Computed values

| Compound | System | Theory | Remark | Result |
|---|---|---|---|---|
| amorphous In-Zn mixed oxide with a molar In-to-Zn ratio of 1:3 | Zn atom (bonded to 4 O; 3.96 Å from the defect) at interstitial H (charge -1; as H on metal; nearest metals Zn at 1.7 Å, Zn at 1.8 Å, Zn at 2.5 Å, Zn at 2.6 Å and Zn at 3.0 Å) | HSE06 on r²SCAN geometries | such values missed their lab check; a learned potential made the glass; usually not the lowest form at this charge; includes a lasting rearrangement of the glass | ⁶⁷Zn quadrupolar coupling constant C_Q -16.6 MHz |
| aqueous-phase scission of the Si-O linkage by HF in the Si(OSiH3)2(CH3)-OSiH3 cluster representing a low-κ SiCOH dielectric | with 3 extra explicit water molecules and 1 M etchant, via an associative route | PBE0-D3(BJ)/SMD//B3LYP-D4 | this method missed its lab check; the change with temperature is unreliable | common logarithm of the transition-state theory (TST) rate per bond per second in 1 molar etchant at 80 °C 0.1 |
| AlMe2Cl adsorbed on bare θ-TaN(0001), ending in Ta | coverage 1.12 per nm², intact | r²SCAN+rVV10 | this method missed its lab check; the surface is metastable, as it has a lower form; at best metastable, as a reacted form is lower in r2SCAN+rVV10 | adsorption energy referenced to ½ [Me2AlCl]2 -1.93 eV |
| ZnEt2 adsorbed on bare C54-TiSi2(001) | coverage 0.64 per nm², intact | r²SCAN+rVV10 | the thin slab distorts; the surface is metastable, as it has a lower form | energy cost of deforming the surface to its adsorbed geometry 0.36 eV; deformation energy of the adsorbate 0.82 eV; interaction energy between the distorted adsorbate and distorted surface -3.50 eV; ΔE_c,nl on adsorption (nonlocal dispersion term) -0.49 eV |
| the gas-phase protolysis Ni(CH2CHCH2)Cp + HI → Ni(CH2CHCH2)I + CpH | - | PW6B95-D3(BJ)//ωB97X-D3(BJ) | the same calculation in ωB97M-V missed its lab check on transition metals' reaction enthalpies | ΔH of reaction at 298 K 25.8 kJ mol⁻¹ |
| second intermediate in the aqueous cleavage of the Ga-O bond of Ga(OH)2(H2O)-OGa(OH)2(H2O) (a cluster model of Ga2O3) by H2O2 (keeping its O-O bond) | 3 further explicit waters, etchant at 1 mol/L, a path on which the metal first binds the new group; at this point: with the bond whole and a new group other than water on the metal | ωB97M-V/SMD//B3LYP-D4 | - | Wiberg bond index of the Ga–O bond to the leaving group 0.48; charge of the central Ga in Knizia's intrinsic atomic orbital scheme 1.37 e; IAO charge on the leaving O -0.84 e |
| otherwise H-covered Si(001)-2×1 | band of the symmetric Si-Cl stretch of Cl bonded to Si (mixed with the symmetric Ge-Si stretch of Si bonded to two Cl and two Ge; one mode per cell) at the reacting site after the step SiCl2(g) → SiCl2* (at the two atoms of one dimer (bare Ge and bare Ge)), 2.4 nm² cell | PBEsol | not checked against measurements; the product may have lower forms | infrared intensity I_⊥ (per cell, field perpendicular to the surface plane) 82 km/mol |
| interstitial H atom in the vicinity of the a-HfO2/a-InGaZn4O7 interface | within amorphous HfO2, 0.7 Å off interface 2, attached to 1 O in charge state q = +1, to 1 In and 1 Zn in charge state q = -1 | HSE06 | one site in one model; one charge is only metastable; its depth differs with its charge; this method missed its lab check; includes rebonding | 1D configuration coordinate offset ΔQ, charge states +1/-1 10.2 amu^½ Å |
| Co(CH2CHCH)(CO)3* dissociation into Co(CO)3* and CH2CHCH* on the Co/Si-terminated CoSi(100) surface | - | RPBE//rev-vdW-DF2 | this method puts whole depositions too far uphill | reaction energy for separately adsorbed reactants and products -1.15 eV |
| the aqueous cleavage of the Si-N bond of Si(NH2)3-N(SiH3)2 (a cluster model of silicon nitride) by HF with H3PO4 | 3 further explicit waters, etchant at 1 mol/L, its parts already together, associative path | ωB97M-V/C-PCM//B3LYP-D4 | this method missed its lab check; in ωB97M-V/SMD it lies below a neighboring minimum, so is no barrier from that side | Gibbs free energy change from the isolated reactants to the second transition state (hydrogen transfer) at 25 °C -32.6 kJ mol⁻¹ |
| the gas-phase dissociative electron attachment e⁻ + ZnH(OH) → Zn(OH)⁻ + H | - | CCSD(T)//ωB97X-D3(BJ) | not checked against measurements | thermochemical threshold at 0 K 1.92 eV |
| organosilicate glass (SiCOH) with one methyl group to each Si (modelled as Si22C22O33H66) | one Ne atom, at one cell's bottleneck, centred 1.28 Å from the nearest atom of the undisturbed glass, closest contact Ne to H 2.22 Å | r²SCAN+rVV10 | the glass is a bond-switching model | hopping distance for the barrier crossing 5.4 Å; largest net atomic displacement in the glass network on barrier crossing 0.5 Å; E_TS − E(shallower site) for that single hop at coarser settings 0.19 eV; hopping barrier for that one jump from its deeper minimum, using coarser settings 0.33 eV |